First-principles data

Crystal, System, Functional, Remark, "Closest H···Ti contact, H of the molecule to Ti of the surface [Å]", Height of the precursor Mo atom above the topmost heavy atom of the undisturbed layer [Å], Q_Bader(adsorbate) [e]
bare TiN(100), "tetrakis(dimethylamido)molybdenum adsorbed on a full inhibitor layer of acetic acid (bound by AcOH → C2H3O2* + ½ H2; 5.6 per nm²), less one molecule per cell,, 1.78 nm² cell", r²SCAN+rVV10, its electronic state is in doubt, 2.44, 1.7, 0.21